Calculations on hcp Ru (space group P63/mmc) with GGA-PBE yield a Debye temperature from elastic constants of 557.5 K. As measured, Ru (P63/mmc) has a Debye temperature of 600 K (0 K).
Calculations on Pb2HfTiO6 (space group P4/mmm) with MACE-MPA-0+D3(BJ) (machine-learned potential) (remark: without LO-TO splitting) yield a maximum zone-center phonon frequency (no LO-TO splitting) of 739 1/cm.
With GGA-PBEsol, we obtain for NaInHf2Se6 (space group Amm2) (at 4 GPa) an atomic volume of 23.8 Å^3/atom.
With r²SCAN, we obtain for δ-TiCu (space group P4/mmm) (+1.2% uniaxial strain along [100]) (remark: without LO-TO splitting) a maximum zone-center phonon frequency (no LO-TO splitting) of 241 1/cm.